Computed values

A phosphorus atom occupying an aluminum lattice site in α-Al₂O₃ (charge -1, spin 1/2, about C3 symmetry, nucleus: Al with 6 O at 1.87 to 1.98 Å, 3.18 Å from the atom with the most spin) was studied in HSE06 (remark: the isotropic part lacks core polarization), where its isotropic ²⁷Al hyperfine coupling a equals -5.84 MHz and its axial ²⁷Al hyperfine coupling b (A∥ = a + 2b) equals 0.95 MHz.